Calculated properties

Within DFT-LDA, a sheet of PbSnO2 (space group P4/nmm) (2 layers) is found to have an E_vac − E_CBM of 2.7 eV. Within r2SCAN meta-GGA, a freestanding sheet of WSSe (space group P-3m1, No. 164) (1 layer) (remark: doubtful) is found to have an E_vac − E_CBM of 3.3 eV. A freestanding sheet of Sn2S3Se (space group Pm, No. 6) (4 layers) was studied in DFT-LDA (remark: doubtful), where its E_vac − E_CBM equals 5.9 eV. A (001)-oriented surface of pyrite FeSe2 (5.7 Å film) was studied in DFT (PBE) (remark: doubtful), where its E_vac − E_CBM equals 4.3 eV.